Computed values

We ran r2SCAN meta-GGA on CoCa7N6 (space group Pbcn) and found that its field gradient Vzz (Co) is -1.68 ×10²¹ V/m², its field gradient's asymmetry (Co) is 0.91, its quadrupole coupling size (Co) is 17.1 MHz and its highest NQR line (Co) is 3.34 MHz.